{"formula": "an isolated pair of neutral Si and Mo atoms", "case": "lowest electronic state found, spin-unrestricted", "xc": "scalar-relativistic CCSD(T)", "remark": "unlike r2SCAN's", "net number of unpaired electrons at 0.25 Å": 0.00, "net number of unpaired electrons at 0.3 Å": 0.00, "net number of unpaired electrons at 0.35 Å": 0.00, "net number of unpaired electrons at 1.8 Å": 2}
{"formula": "an isolated pair of neutral Zr and La atoms", "case": "lowest electronic state found, spin-unrestricted", "xc": "scalar-relativistic r2SCAN", "remark": "spin-contaminated, so the true ground state's may differ", "net number of unpaired electrons at 2.2 Å": 1, "net number of unpaired electrons at 2.4 Å": 1}
{"formula": "neon–barium neutral-atom pair in isolation", "case": "most stable electronic state found within the spin-unrestricted approach", "xc": "scalar-relativistic Hartree-Fock", "remark": "unlike r2SCAN's", "net number of unpaired electrons at 0.4 Å": 4}
{"formula": "an isolated pair of neutral Cl and Rh atoms", "case": "lowest electronic state found, spin-unrestricted", "xc": "scalar-relativistic MP2", "remark": "unlike r2SCAN's", "net number of unpaired electrons at 0.35 Å": 0.00, "net number of unpaired electrons at 1 Å": 0.00}
{"formula": "arsenic–cesium neutral-atom pair in isolation", "case": "most stable electronic state found within the spin-unrestricted approach", "xc": "scalar-relativistic r2SCAN", "net number of unpaired electrons at 0.8 Å": 0.00, "net number of unpaired electrons at 0.9 Å": 0.00, "net number of unpaired electrons at 1 Å": 0.00, "net number of unpaired electrons at 1.1 Å": 0.00, "net number of unpaired electrons at 1.2 Å": 0.00, "net number of unpaired electrons at 1.3 Å": 0.00}
{"formula": "an isolated pair of neutral Fe and Ba atoms", "case": "lowest electronic state found, spin-unrestricted", "xc": "scalar-relativistic LDA", "remark": "unlike r2SCAN's", "net number of unpaired electrons at 0.4 Å": 2, "net number of unpaired electrons at 0.5 Å": 2}
{"formula": "iron–gallium neutral-atom pair in isolation", "case": "most stable electronic state found within the spin-unrestricted approach", "xc": "scalar-relativistic MP2", "remark": "less sure, as one determinant describes the pair poorly; unlike r2SCAN's", "net number of unpaired electrons at 1.6 Å": 5}
{"formula": "sodium–aluminum neutral-atom pair in isolation", "case": "most stable electronic state found within the spin-unrestricted approach", "xc": "scalar-relativistic LDA", "remark": "unlike r2SCAN's", "net number of unpaired electrons at 2.6 Å": 0.00}
{"formula": "niobium–hafnium neutral-atom pair in isolation", "case": "most stable electronic state found within the spin-unrestricted approach", "xc": "scalar-relativistic LDA", "remark": "unlike r2SCAN's", "net number of unpaired electrons at 0.35 Å": 3, "net number of unpaired electrons at 1.8 Å": 3}
{"formula": "selenium–tungsten neutral-atom pair in isolation", "case": "most stable electronic state found within the spin-unrestricted approach", "xc": "scalar-relativistic r2SCAN", "net number of unpaired electrons at 0.35 Å": 0.00, "net number of unpaired electrons at 0.4 Å": 2, "net number of unpaired electrons at 0.45 Å": 2, "net number of unpaired electrons at 0.5 Å": 0.00, "net number of unpaired electrons at 0.6 Å": 0.00, "net number of unpaired electrons at 0.7 Å": 0.00}
{"formula": "neon–cobalt neutral-atom pair in isolation", "case": "most stable electronic state found within the spin-unrestricted approach", "xc": "scalar-relativistic r2SCAN", "net number of unpaired electrons at 0.45 Å": 1, "net number of unpaired electrons at 0.5 Å": 1, "net number of unpaired electrons at 0.6 Å": 1, "net number of unpaired electrons at 0.7 Å": 1, "net number of unpaired electrons at 0.8 Å": 1, "net number of unpaired electrons at 0.9 Å": 1}
{"formula": "scandium–xenon neutral-atom pair in isolation", "case": "most stable electronic state found within the spin-unrestricted approach", "xc": "scalar-relativistic CCSD(T)", "remark": "unlike r2SCAN's", "net number of unpaired electrons at 1 Å": 1, "net number of unpaired electrons at 1.2 Å": 3}
{"formula": "sulfur–rhodium neutral-atom pair in isolation", "case": "most stable electronic state found within the spin-unrestricted approach", "xc": "scalar-relativistic LDA", "remark": "unlike r2SCAN's", "net number of unpaired electrons at 0.9 Å": 1, "net number of unpaired electrons at 1.3 Å": 1, "net number of unpaired electrons at 1.4 Å": 1, "net number of unpaired electrons at 1.5 Å": 1, "net number of unpaired electrons at 1.6 Å": 1}
{"formula": "argon–cadmium neutral-atom pair in isolation", "case": "most stable electronic state found within the spin-unrestricted approach", "xc": "scalar-relativistic Hartree-Fock", "remark": "unlike r2SCAN's", "net number of unpaired electrons at 0.4 Å": 2}
{"formula": "carbon–chromium neutral-atom pair in isolation", "case": "most stable electronic state found within the spin-unrestricted approach", "xc": "scalar-relativistic MP2", "remark": "unlike r2SCAN's", "net number of unpaired electrons at 0.5 Å": 0.00, "net number of unpaired electrons at 0.6 Å": 0.00, "net number of unpaired electrons at 1.4 Å": 0.00}
{"formula": "beryllium–germanium neutral-atom pair in isolation", "case": "most stable electronic state found within the spin-unrestricted approach", "xc": "scalar-relativistic CCSD(T)", "remark": "unlike r2SCAN's", "net number of unpaired electrons at 1.1 Å": 0.00, "net number of unpaired electrons at 1.2 Å": 0.00}